[HSE06] monoclinic ZrO₂, Cl_O-Oᵢ associate (remark: Cl_O–O_i(+5) has rearranged away from the named sites; the host may rearrange around Cl_O–O_i(+5); Cl_O–O_i(+5) may not be converged): metastable (5+/4+) CTL above the VBM = 0.79 eV, metastable (5+/4+) CTL below the CBM = 4.42 eV
[r2SCAN] monoclinic HfO₂ in P2₁/c, Zr_Hf-V_Hf associate: metastable (2-/3-) CTL above the VBM = 1.28 eV
[r2SCAN] α-quartz SiO₂, Al_Si-Kᵢ associate (remark: the host may rearrange around Al_Si–K_i(-2); some electrons of Al_Si–K_i(-2) may be the host's own): metastable (-/2-) CTL above the VBM = 5.13 eV
[HSE06] bixbyite In₂O₃ in Ia3̄, Oᵢ defect: metastable (-/2-) CTL above the VBM = 2.03 eV, metastable (-/2-) CTL below the CBM = 0.57 eV
[HSE06] sinoite (Si₂N₂O), F_O-N_O associate (remark: F_O–N_O(-2) has rearranged away from the named sites): metastable (-/2-) CTL above the VBM = 3.66 eV, metastable (-/2-) CTL below the CBM = 2.95 eV
[HSE06] rutile TiO2 in P42/mnm, vacancy of Ti next to interstitial H (remark: sensitive to the host's soft mode; the host may rearrange around v_Ti–H_i(0)): metastable acceptor ionization energy (0/-) = 1.18 eV, metastable (0/-) CTL below the CBM = 2.20 eV
[HSE06] HfZrO₄ in Pc, F_O-Y_Zr associate, atomically ordered alloy: metastable acceptor ionization energy (0/-) = 5.44 eV, metastable (0/-) CTL below the CBM = 0.14 eV, metastable (-/2-) CTL above the VBM = 5.42 eV, metastable (-/2-) CTL below the CBM = 0.17 eV
[HSE06] alpha-Al2O3 in R-3c, C on Al's site next to C on O's site (remark: a level of C_Al–C_O may be missing): metastable (3+/2+) CTL above the VBM = 3.57 eV, metastable (3+/2+) CTL below the CBM = 4.54 eV, metastable (2+/+) CTL above the VBM = 2.72 eV, metastable (2+/+) CTL below the CBM = 5.39 eV, metastable (+/0) CTL above the VBM = 2.95 eV, metastable donor ionization energy (+/0) = 5.16 eV